| crystal | space group | measured | functional | result |
|---|---|---|---|---|
| InCr₅S₈ | C2/m | - | r²SCAN | electron m* (∥ b) 0.82 m_0; electron mass 12° off the [101] direction 3.0 m_0; electron mass 26° off the c-axis 16 m_0 |
| Ru₂AlGe | P4/mmm | - | r²SCAN | ρλ along the worst axis 10.6 ×10⁻¹⁶ Ω m² |
| C₂₃H₂₇BrO₄ | P1 | - | HSE06 | calculated smallest direct band-gap energy E_g,dir 3.75 eV; calculated SOC-corrected band gap 3.75 eV |
| Mg3RhGa | Pmmn | - | r²SCAN | ε_2 at 0.5 eV excluding the intraband (Drude) term 50; ε_2 at 0.75 eV excluding the intraband (Drude) term 29; ε_2 at 1 eV excluding the intraband (Drude) term 18; ε_2 at 1.25 eV excluding the intraband (Drude) term 17; ε_2 at 1.5 eV excluding the intraband (Drude) term 16; ε_2 at 2 eV excluding the intraband (Drude) term 16 |
| Ag2GeP2 | I-42d | - | r²SCAN | C11 149 GPa; C12 42.2 GPa; C13 63.3 GPa; C33 132 GPa; C44 39.2 GPa; C66 23.7 GPa |
| 57R-SiC | - | SiC (4H, P63mc): band gap 3.23 eV (approximate) | r2SCAN + SOC | bandgap (r2SCAN, SOC included) 2.21 eV |
| FeZr₄Se₈ | C2/m | - | r²SCAN | Fe 3d PDOS per atom integrated over occupied states 6.6; centroid of the occupied Fe 3d PDOS (E_F = 0) -2.97 eV; Zr 4d PDOS per atom integrated over occupied states 2.8; Se 4p PDOS per atom integrated over occupied states 4.6; centroid of the occupied Se 4p PDOS (E_F = 0) -3.70 eV |
| LaCrSbO₆ | Cc | - | r2SCAN+U | electron band mass 17.00 m_0 |
| Ti3TaSn2 | P-3m1 | - | r²SCAN | shear elastic modulus 56.9 GPa; elastic modulus 149 GPa; Poisson coefficient 0.31; theoretical density 8.55 g cm⁻³; hydrostatic bulk modulus 128 GPa; universal anisotropic index 0.55 |
| Cs₃Dy₂TmSe₆ | C2/m | - | r2SCAN+rVV10 | hole effective mass along [100] 0.54 m_0; effective hole mass parallel to b 0.54 m_0; m_h* (⊥ ab plane) 4.0 m_0 |
| BaTa4O6 | P4/mmm | - | r²SCAN | unscreened Drude plasma frequency ħω_p 3.30 eV; minimum unscreened plasma energy over polarizations 2.76 eV; ħω of the lowest plasmon 11.08 eV; solar absorptance at zero transmittance 63 %; daylight transmission at 10 nm thickness 39 %; energy width ΔE of the hyperbolic window 0.00 eV |
| Sr₆TiIr₂O₁₂ | C2/m | - | r²SCAN | mean atomic volume 13.7 Å^3/atom |